Task: estimate the AM05 result for BaSrSn$_3$O$_8$ [Cm] (remark: doubtful: it includes the strain energy of another functional's geometry).
Answer: energy of mixing from Ba2Sn3O8 and Sr2Sn3O8 in the C2/m structure 7.706 meV/atom